DFT results

| Formula | Space group | Method | Result |
|---|---|---|---|
| MnCrTiO₄ | P4₁ | r2SCAN+U | largest atomic moment 4.03 μB; magnetisation 0.45 T; lead of parallel spins over the best other order -35.1 meV per magnetic atom |
| Rb₂LiFeF₆ | P4/mmm | HSE | largest atomic moment 4.05 μB; magnetisation 0.00 T; lead of parallel spins over the best other order -89 meV per magnetic atom |
| Ti₉S₁₀ | P-6m2 | GGA-PBE | largest atomic moment 0.37 μB; magnetisation 0.05 T; size of the spin polarisation at Fermi level 45 %; lead of parallel spins over the best other order 0.0 meV per magnetic atom |
| Fe4Ni5Ge3 | I-4m2 | GGA-PBEsol | largest atomic moment 2.50 μB; magnetisation 0.89 T; size of the spin polarisation at Fermi level 51 %; lead of parallel spins over the best other order 62 meV per magnetic atom |